First-principles data

Compound; Case; Functional; Remark; Core-level Zn 2p3/2 binding-energy shift (relative to the substrate's own line) [eV]
fluorinated wurtzite ZnO(10-10), with 11.9 F per nm²; "surface Zn atom (bonded to O and 2 F, and to 2 F of the adsorbate; 2.6 Å below the adsorbate-free surface's top heavy atom) beside intact adsorbed MoF6, coverage 0.75 per nm²"; HSE06 ΔSCF on r2SCAN+rVV10 geometries; "its lab check passed, but had no case like this; the surface is metastable, as it has a lower form; partly dissociated, with a bond stretched by over 18%; at best metastable, as a reacted form is lower; a bond of the surface opens"; 1.29